DFT results

formula & space group & system & theory & remark & result & experiment \\
\hline
Sr2CuO2Br2 & I4/mmm & - & r2SCAN meta-GGA & - & formation energy -2.19 eV per atom & - \\
K2TeCl2F4 & I4/mmm & - & r2SCAN+rVV10 & - & volume 23.6 Å³ per atom & - \\
Sc2NiSi2 & P4/mbm & - & GGA-PBE & - & formation energy -0.81 eV per atom & - \\
scheelite zirconium germanate & - & - & GGA-PBE & - & calculated least direct gap 3.92 eV & - \\
KNa3O2 & I-42d & - & HSE06 hybrid DFT & - & formation energy -1.09 eV per atom & - \\
Sc2Pd2In & Cmmm & - & r2SCAN meta-GGA & - & formation energy -0.81 eV per atom & - \\
K4MgTe3O12 & R-3m & - & HSE06 hybrid DFT & - & calculated band gap 3.22 eV & - \\
ScCo4Pd & F-43m & - & r2SCAN meta-GGA & - & formation energy -0.21 eV per atom & - \\
cobalt tetrafluoride & P21/c & - & r2SCANh & - & magnetic moment 0.60 μB per atom & - \\
Ac2CoNpO6 & P21/c & - & r2SCAN meta-GGA & the magnetic order is undecided & magnetic moment 0.60 μB per atom & - \\
iron germanium sulfide & I-42m & - & r2SCANh & - & calculated band gap 1.81 eV & Fe2GeS4 (Pnma): band gap = 1.36 eV (direct) \\
ThBC & Cmcm & - & rev-vdW-DF2 & - & magnetic moment 0.00 μB per atom & - \\
SrBiO2Br & I4mm & - & r2SCAN+rVV10 & - & formation energy -2.14 eV per atom & - \\
Zr2Ir6B & Fm-3m & - & GGA-PBE & - & shear modulus 142.8 GPa; Young's modulus 365 GPa & - \\
La2NiAlO6 & C2/m & j: 0.45, double counting: following, kelvin: 600 & PBEsol+DMFT at 600 K with J = 0.45 eV & - & magnetic ions' share of the states at the poorer edge of the gap by DMFT, taken as 0 if there is no gap or a wide band sets it 50 % & - \\
Ce2Si3B & P6/mmm & - & GGA-PBE & - & formation energy -0.62 eV per atom & - \\
CsLaTe2I & P-3m1 & - & r2SCAN+rVV10 & - & volume 46.0 Å³ per atom & - \\
1T-PtSe2 & P-3m1 & - & r2SCAN+rVV10 & - & magnetic moment 0.00 μB per atom & - \\
CsRbNb2O6 & C2/m & - & r2SCAN meta-GGA & - & density 4.84 g/cm³; cohesive energy 5.85 eV/atom & - \\
Li2HgSn & F-43m & - & r2SCAN meta-GGA & - & magnetic moment 0.00 μB per atom & - \\
Ag3CuF6 & I4/m & - & r2SCAN meta-GGA & - & gain of a spin spiral over the lowest collinear order 0.0 meV per magnetic atom; twist of the spin spiral 0 ° per nm; angle from collinear of the spiral's nearest spins that turn 0.00 °; share of a twist's cost that competing couplings take away 70 % & - \\
LiIrCdH6 & F-43m & - & r2SCAN meta-GGA & - & density 6.75 g/cm³; cohesive energy 2.92 eV/atom & - \\
CdPtO3 & P6322 & - & HSE06 hybrid DFT & - & calculated band gap 2.77 eV & - \\
PdSi2Se5 & Pm & - & optB86b-vdW & - & density 4.69 g/cm³; energy above competing phases 68 meV/atom & - \\